DFT results

| crystal | space group | method | result |
|---|---|---|---|
| rhombohedral potassium vanadium bromide KVBr6 | No. 148 | HSE | calculated direct band gap 1.22 eV |
| orthorhombic Cl1 Cr2 I1 Se2 | No. 25 | HSE | calculated direct band gap 1.00 eV |
| tetragonal rubidium indium diselenide (RbInSe2) | No. 122 | HSE | calculated direct band gap 2.17 eV |
| hexagonal thallium lead lanthanum chloride TlPbLaCl6 | No. 174 | HSE | calculated direct band gap 4.18 eV |
| triclinic Hf3 S7 Se2 | No. 2 | HSE06+D3 | calculated direct band gap 1.53 eV; calculated band-gap energy (incl. SOC) 1.35 eV; D_calc 6.31 g cm⁻³; energy relative to competing phases 3 meV atom⁻¹ |
| orthorhombic rubidium tribromide (RbBr3) | No. 58 | HSE | calculated direct band gap 3.44 eV |
| NaAlTe2 | I-42d | HSE | calculated direct band gap 3.09 eV; calculated band-gap energy (incl. SOC) 2.91 eV |
| orthorhombic barium phosphide Ba3P4 | No. 43 | HSE | calculated direct band gap 1.09 eV |
| hexagonal Cs1 F2 O2 Ta1 | No. 189 | HSE | calculated direct band gap 5.55 eV |
| monoclinic barium dititanate (BaTi2O5) | No. 12 | HSE | calculated direct band gap 3.93 eV |
| cubic Ca1 Ge2 S5 | No. 227 | HSE | calculated direct band gap 3.14 eV |
| monoclinic niobium oxytribromide (NbOBr3) | No. 5 | HSE | calculated direct band gap 3.06 eV |